Relaxed structures from a DFT study of CoCl2 adsorbed on Al/Co-terminated CoAl(110) precovered with 6.6 Cl per nm²

They can include metastable forms and reference structures, such as a clean host or a free molecule. Learned potentials proposed many of the starting structures, and made any amorphous part.

A slab (Al32Cl8Co33, net moment 1.6 μB), relaxed in rev-vdW-DF2 with the first 32 atoms held:
73
Lattice="9.8332 0 0 -3.2777 9.2708 0 0 0 22.5" pbc="T T F"
Al 0 0 6
Co 2.458 0 6
Al 4.917 0 6
Co 7.375 0 6
Co -0.819 2.318 6
Al 1.639 2.318 6
Co 4.097 2.318 6
Al 6.555 2.318 6
Al -1.639 4.635 6
Co 0.819 4.635 6
Al 3.278 4.635 6
Co 5.736 4.635 6
Co -2.458 6.953 6
Al 0 6.953 6
Co 2.458 6.953 6
Al 4.917 6.953 6
Co 0.819 1.159 8.007
Al 3.278 1.159 8.007
Co 5.736 1.159 8.007
Al 8.194 1.159 8.007
Al 0 3.477 8.007
Co 2.458 3.477 8.007
Al 4.917 3.477 8.007
Co 7.375 3.477 8.007
Co -0.819 5.794 8.007
Al 1.639 5.794 8.007
Co 4.097 5.794 8.007
Al 6.555 5.794 8.007
Al -1.639 8.112 8.007
Co 0.819 8.112 8.007
Al 3.278 8.112 8.007
Co 5.736 8.112 8.007
Al -0.001 0.002 9.986
Co 7.355 0.004 10.03
Co -0.818 2.317 10.029
Al 1.637 2.318 9.986
Co 4.069 2.313 10.012
Al 6.563 2.321 10.017
Al 3.29 4.642 10.025
Co 5.748 4.627 9.999
Al 8.193 4.627 10.017
Co 0.809 4.652 10.03
Al 0.005 6.95 9.975
Al 4.914 6.939 10.025
Co -2.463 6.981 10.011
Co -0.799 9.256 10.049
Al 1.644 9.267 9.975
Co 2.495 6.928 10.053
Co 0.805 8.122 11.838
Co 5.773 1.081 11.879
Co 0.788 1.181 11.879
Co 2.488 3.419 11.888
Co -0.733 5.785 11.879
Co 5.801 8.104 11.888
Al 4.899 3.378 11.998
Al 6.643 5.844 11.998
Al 8.198 1.144 12.115
Al 0.016 3.478 12.115
Co 7.409 3.452 12.054
Co 4.197 5.724 12.065
Al 1.692 5.769 12.145
Al 3.319 8.071 12.145
Al 3.276 1.131 12.221
Al -1.613 8.123 12.221
Co 5.885 4.531 13.737
Cl 1.503 3.93 13.947
Cl 1.663 7.516 13.895
Cl 4.991 8.862 13.947
Cl 1.563 0.634 13.982
Cl 4.862 1.471 13.97
Cl -1.404 6.515 13.97
Cl 7.59 3.324 14.324
Cl 4.237 5.695 14.372

A slab (Al32Cl8Co33, net moment 3.2 μB), relaxed in rev-vdW-DF2 with the first 32 atoms held:
73
Lattice="9.8332 0 0 -3.2777 9.2708 0 0 0 22.5" pbc="T T F"
Al 0 0 6
Co 2.458 0 6
Al 4.917 0 6
Co 7.375 0 6
Co -0.819 2.318 6
Al 1.639 2.318 6
Co 4.097 2.318 6
Al 6.555 2.318 6
Al -1.639 4.635 6
Co 0.819 4.635 6
Al 3.278 4.635 6
Co 5.736 4.635 6
Co -2.458 6.953 6
Al 0 6.953 6
Co 2.458 6.953 6
Al 4.917 6.953 6
Co 0.819 1.159 8.007
Al 3.278 1.159 8.007
Co 5.736 1.159 8.007
Al 8.194 1.159 8.007
Al 0 3.477 8.007
Co 2.458 3.477 8.007
Al 4.917 3.477 8.007
Co 7.375 3.477 8.007
Co -0.819 5.794 8.007
Al 1.639 5.794 8.007
Co 4.097 5.794 8.007
Al 6.555 5.794 8.007
Al -1.639 8.112 8.007
Co 0.819 8.112 8.007
Al 3.278 8.112 8.007
Co 5.736 8.112 8.007
Co 7.355 0.017 10.037
Co -0.798 2.301 10.036
Al 1.641 2.317 9.976
Co 4.074 2.329 10.044
Al 6.552 2.322 9.999
Co 0.798 4.644 10.028
Al 3.28 4.639 9.982
Co 5.755 4.628 10.046
Al 8.192 4.623 9.965
Co 2.464 6.946 10.031
Al 0.012 6.968 9.996
Al 4.923 6.957 9.987
Co 7.37 6.955 10.017
Al -3.277 9.269 9.986
Al 1.629 9.263 10.019
Co -0.792 9.252 10.052
Co 5.767 1.14 11.892
Co 0.793 1.202 11.864
Co 2.496 3.454 11.857
Co 7.357 3.535 11.882
Co -0.809 5.794 11.895
Co 4.056 5.839 11.873
Co 5.776 8.094 11.883
Al 1.647 5.761 12.131
Al -1.674 8.138 12.121
Co 0.827 8.08 12.052
Al 3.298 8.119 12.125
Al 3.28 1.162 12.182
Al 8.199 1.174 12.173
Al 0.008 3.479 12.169
Al 4.919 3.5 12.18
Al 6.571 5.813 12.179
Co -0.464 6.836 13.83
Cl 4.964 5.354 13.944
Cl 1.624 0.763 13.962
Cl 5.018 1.881 13.971
Cl 8.243 2.965 13.95
Cl 1.773 4.142 13.951
Cl 4.92 8.709 13.95
Cl 1.449 7.919 14.281
Cl -1.774 6.215 15.344

A slab (Al32Cl8Co33, net moment 3.2 μB), relaxed in rev-vdW-DF2 with the first 32 atoms held:
73
Lattice="9.8332 0 0 -3.2777 9.2708 0 0 0 22.5" pbc="T T F"
Al 0 0 6
Co 2.458 0 6
Al 4.917 0 6
Co 7.375 0 6
Co -0.819 2.318 6
Al 1.639 2.318 6
Co 4.097 2.318 6
Al 6.555 2.318 6
Al -1.639 4.635 6
Co 0.819 4.635 6
Al 3.278 4.635 6
Co 5.736 4.635 6
Co -2.458 6.953 6
Al 0 6.953 6
Co 2.458 6.953 6
Al 4.917 6.953 6
Co 0.819 1.159 8.007
Al 3.278 1.159 8.007
Co 5.736 1.159 8.007
Al 8.194 1.159 8.007
Al 0 3.477 8.007
Co 2.458 3.477 8.007
Al 4.917 3.477 8.007
Co 7.375 3.477 8.007
Co -0.819 5.794 8.007
Al 1.639 5.794 8.007
Co 4.097 5.794 8.007
Al 6.555 5.794 8.007
Al -1.639 8.112 8.007
Co 0.819 8.112 8.007
Al 3.278 8.112 8.007
Co 5.736 8.112 8.007
Al 4.926 0.016 9.996
Al 9.831 0.001 9.976
Co -0.801 2.3 10.044
Al 1.641 2.321 9.982
Co 4.089 2.321 10.031
Al 6.551 2.306 10.019
Al -1.634 4.634 9.999
Al 3.279 4.642 9.987
Co 5.759 4.622 10.037
Co 0.806 4.651 10.046
Al -0.011 6.947 9.965
Co 2.462 6.949 10.017
Al 4.914 6.953 9.986
Co 7.352 6.968 10.036
Co -0.805 9.253 10.029
Co 7.348 0.02 10.053
Co 0.785 1.187 11.857
Co 2.515 3.452 11.873
Co 7.348 3.5 11.892
Co -0.758 5.797 11.883
Co 4.067 5.824 11.883
Co 0.815 8.122 11.895
Co 5.785 8.101 11.864
Al 3.243 1.155 12.131
Co 5.704 1.153 12.052
Al 4.917 3.498 12.125
Al 3.315 8.087 12.121
Al 8.196 1.162 12.182
Al 0.022 3.486 12.18
Al 1.651 5.815 12.179
Al 6.569 5.804 12.173
Al -1.639 8.121 12.17
Co 1.685 8.787 13.831
Cl 1.753 4.147 13.944
Cl 1.674 0.731 13.95
Cl 8.295 3.037 13.971
Cl 4.932 5.219 13.95
Cl -1.59 6.44 13.951
Cl 5.093 8.734 13.962
Cl 5.344 1.683 14.282
Cl 1.539 7.346 15.346
